Crystal & System & Functional & Remark & Initial-state Bader charge of Ru (no core hole) [e] & Bader charge on Ru in the core-hole state, including the charge of the hole [e] \\
\hline
adsorbate-free Ru (0001) facet & surface Ru atom (bonded to 9 Ru, and to C of the adsorbate; 0.1 Å above the adsorbate-free surface's top heavy atom; one of 2 alike) beside the adsorbed product of the step W(CO)5* → W(CO)4* + CO* (earlier: W(CO)6 dissociates at its bond to CO), adsorbate coverage of 0.99 per nm² & r2SCAN on r2SCAN+rVV10 geometries & the product may have lower forms & 0.08 & -0.22 \\